Simulation summary

We ran r²SCAN on Co<sub>2</sub>Ir<sub>3</sub> [R-3m] and found that its average QTAIM charge of Co is 0.42 e and its average QTAIM charge of Ir is -0.28 e. When LaNi<sub>4</sub>Au [F-43m] is calculated with r²SCAN, the average QTAIM charge of La is 1.40 e, the average QTAIM charge of Ni is -0.19 e and the average QTAIM charge of Au is -0.63 e.